Simulation summary

| compound | symmetry | case | theory | remark | result |
|---|---|---|---|---|---|
| trigonal TiSnSi2O8 | P3m1 | - | rigid-ion Morse (force field) | - | ω_max(Γ) of the simulation cell 1072 cm⁻¹ |
| hexagonal TaNbC2 | P-6m2 | - | DFT-PBE | - | density of electronic states g(E) within roughly 0.2 eV on either side of the Fermi level 0.433 states/eV per atom; mean Fermi velocity ⟨vF⟩ 6.170 10⁵ m/s |
| rhombohedral zinc dichloride | R-3m | - | PBE+D3(BJ) | - | calculated direct band gap 4.305 eV |
| tetragonal cesium bromide | I4/mmm | Br_i^{0} center, -1.5% biaxial strain in the (001) plane, 32-atom supercell | DFT-PBE | - | net spin magnetic moment per cell 1 μ_B; largest atomic spin magnetic moment 0.401 μ_B |
| Ni | Fm-3m | Ru substituting for Ni, 1 in 27 | SCAN | doubtful | net spin magnetic moment per cell 20.21 μ_B |
| tetragonal Na3Cu2F5 | I4/mmm | (110)-oriented surface, d_slab = 7.1 Å | DFT-PBEsol | - | electron affinity χ 2.68 eV |
| monoclinic Hf2SSe2Te | Pm | isolated sheet, 2 layers thick | PBE+rVV10L | doubtful | density of electronic states g(E) within roughly 0.2 eV on either side of the Fermi level 0.101 states/eV per atom |
| FeB-type HfSi | Pnma | Nb substituting for Hf, 25% Nb | DFT-r2SCAN | - | density of electronic states g(E) within roughly 0.4 eV on either side of the Fermi level 0.341 states/eV per atom |
| monoclinic HfZr2TiO8 | P2 | S_O center (site 2 of 4), substitution level 1/32 | DFT-PBE | doubtful: it includes the strain energy of another functional's geometry | ΔE_sub 4.25 eV |
| monoclinic Na5Cl3Br2 | C2/m | (100)-oriented surface, d_slab = 9.1 Å | DFT-r2SCAN | - | electron affinity χ 1.50 eV |
| GaIn3N4 | P-43m | neutral In interstitial, 32-atom cell, from the pure elements | DFT-PBE | - | E_form 5.63 eV |
| villiaumite (sodium fluoride) | - | Ba_Na center, substitution level 1/16 | DFT-PBEsol | doubtful | ΔE_sub 1.37 eV |